DFT results

Task: estimate the LAK on r²SCAN geometries result for an H atom (of a hydroxyl; nearest O at 1.013 and 1.51 Å; its O has Ga at 1.89 Å (which has 5 O), In at 2.08 Å (5 O)) at interstitial H (charge +1; as a hydroxyl; nearest metals Ga at 2.5 Å, In at 2.6 Å, In at 2.7 Å, In at 2.9 Å and Ga at 2.9 Å) in InGaZnO₄ in the amorphous state (remark: such values missed their lab check, which had only other elements; a learned potential made the glass; includes a lasting rearrangement of the glass).
Answer: ²H NMR quadrupolar coupling parameter C_Q 0.157 MHz and EFG asymmetry parameter η 0.08